DFT results

α-AlF3(01-12) at its sixfold site, reaction Al(tfac)3* → Al vacancy + Al(tfac)3(g) (tfac = trifluoroacetylacetonate) at a top Al atom (originally bonded to 6 F), 1.92 nm² cell by RPBE//r2SCAN+rVV10 (remark: not checked against measurements; a state may be metastable) → ΔE_des of the etch product -0.49 eV